Simulation summary

Formula; Theory; Remark; Result
Fm-3m Pb(111) on P-4m2 HgCdTe2(112) [zincblende (110)]; r2SCAN+rVV10; this method failed a lab check: work of separation; work of separation 0.460 J/m²
AgMg(110) on Nb2C(01−11) (anti-CdI2 structure); r2SCAN+rVV10; -; "work of separation 2.37 J/m²; work of adhesion (at most twice the metal's surface energy) 2.18 J/m²; contact angle 0 degrees; spacing 2.25 Å"
half-Heusler YNiSb (110)/B1 sodium iodide (110) interface, fit 2; r2SCAN+rVV10; -; "work of separation 1.14 J/m²; shortest distance across 2.78 Å; interface dipole 0.916 eV"
tetragonal tin(IV) fluoride (001)/rhombohedral molybdenum disulfide (0001) interface; r2SCAN+rVV10; -; "work of separation 0.218 J/m²; shortest distance across 3.02 Å; interface dipole 1.25 eV"
tetragonal AlGaAs2 (100) [zincblende (110)]/tetragonal cadmium silicon arsenide (110) interface; r2SCAN+rVV10; -; "work of separation 1.70 J/m²; shortest distance across 2.40 Å; interface dipole 0.0279 eV"
cubic iron rhodium (100)/tetragonal calcium peroxide (001) interface; r2SCAN+rVV10; this method failed a lab check: work of separation; work of separation 5.55 J/m²
tetragonal barium titanate (100)/rhombohedral strontium cyanamide (01-12) interface, fit 2; r2SCAN+rVV10; -; "work of separation 1.42 J/m²; shortest distance across 2.11 Å; interface dipole 1.30 eV"
rhombohedral Ba2BiSbO6 (11-20)/tetragonal copper indium sulfide (101) interface, fit 2; r2SCAN+rVV10; -; "work of separation 1.04 J/m²; shortest distance across 2.12 Å; interface dipole -1.55 eV"